DFT results

At the r2SCAN meta-GGA level, delta-uranium(VI) oxide shows a density of 6.69 g/cm³, an energy above competing phases of 15 meV/atom and a cohesive energy of 6.72 eV/atom. Experiment gives UO3 (Pm-3m) a density of 6.67 g/cm³ (δ, X-ray). At the r2SCAN meta-GGA level, Zn6Ag12Mg [R-3] shows a density of 9.19 g/cm³, an energy above competing phases of 20 meV/atom, a cohesive energy of 2.41 eV/atom and a states at Fermi level of 0.26 per eV per atom. According to r2SCAN meta-GGA, trirutile zinc tantalate has a density of 8.41 g/cm³, an energy above competing phases of 6 meV/atom and a cohesive energy of 6.58 eV/atom. At the r2SCAN+rVV10 level, Zr3Ge [P42/n] shows a density of 6.87 g/cm³, an energy above competing phases of 11 meV/atom, a cohesive energy of 6.11 eV/atom and a states at Fermi level of 0.99 per eV per atom.